Calculated properties

[r2SCAN] Pa5Se4S (R-3m, No. 166), spin polarization neglected: rigidity modulus = 41.6 GPa, tensile modulus = 112 GPa
[r2SCAN+rVV10] Mn3Si (I4/mmm, No. 139): site magnetic moment (max.) = 3.29 Bohr magnetons, magnetisation μ0M = 0.26 T, abs(P(EF)) = 77 %, E(lowest non-FM order) − E(FM) = -152.8 meV per magnetic atom [expt.: Mn3Si (DO3, Fm-3m): ordered moment = 0.19 μB (for Mn, A,C site)]